When orthorhombic Sr$_3$Al$_2$Sn$_3$ [Cmcm, no. 63] is calculated with r²SCAN, the small-sphere absorption in water over the 400–700 nm range is 11 μm²/μm³ and the small-sphere absorption in water over the 700–1350 nm range is 5.2 μm²/μm³. We ran r²SCAN on hexagonal Hf$_6$CrSi$_2$ [P$\bar{6}$2m, no. 189] and found that its average Hf Bader charge is 0.98 e, its average Cr Bader charge is -1.82 e and its average Si Bader charge is -2.02 e. We ran r²SCAN on tetragonal Ba$_2$NiPt$_3$Sn$_4$ [P$\bar{4}$m2, no. 115] and found that its reflectivity at 450 nm is 45 %, its reflectivity at 550 nm is 55 %, its reflectivity at 633 nm is 62 % and its reflectivity at 650 nm is 63 %. When C26H20N4O18Tb2 [P-1] is calculated with r2SCAN+rVV10, the mean atomic volume is 9.9 Å³/atom. When orthorhombic Mg$_5$Au$_6$Al [Immm, no. 71] is calculated with r²SCAN, the small-sphere absorption in water over the 400–700 nm range is 7.2 μm²/μm³ and the small-sphere absorption in water over the 700–1350 nm range is 2.4 μm²/μm³. When tetragonal Y$_2$Au$_3$Ga$_4$Al [P$\bar{4}$m2, no. 115] is calculated with r²SCAN, the wavelength of the reflectance dip is 420 nm and the reflectance at the dip minimum is 48 %. We ran r²SCAN on orthorhombic Sc$_6$In$_5$Al [Cmmm, no. 65] and found that its shortest Sc–In distance is 3.06 angstrom and its shortest Sc–Al distance is 3.09 angstrom. We ran r²SCAN on tetragonal SrMgZnSn$_2$ [P4/nmm, no. 129] and found that its Mg quadrupolar coupling constant C$_Q$ (absolute value) is 2.04 MHz, its highest ν$_{NQR}$(Mg) is 0.613 MHz, its V$_{zz}$ at the Zn nucleus is -2.78 ×10²¹ V/m², its EFG asymmetry parameter η at the Zn site is 0.00, its Zn quadrupolar coupling constant C$_Q$ (absolute value) is 8.21 MHz and its highest ν$_{NQR}$(Zn) is 2.46 MHz. We ran r²SCAN on cubic Ti$_3$TaN$_4$ [Pm$\bar{3}$m, no. 221] and found that its DOS at the Fermi level is 0.42 per eV per atom. We ran HSE on triclinic C$_{11}$H$_9$N$_5$O$_6$ [P$\bar{1}$, no. 2] and found that its computed bandgap energy is 2.71 eV. When tetragonal Rb$_2$KMn$_2$F$_7$ [I4/mmm, no. 139] is calculated with r2SCAN+U, the B$_0$ is 52 GPa. We ran r2SCAN + spin-orbit coupling on C17H17N3O2 [Pc] and found that its valence-band spin splitting Δ$_v$ is 0.00 meV and its spin-splitting energy ΔE (CB) is 0.00 meV.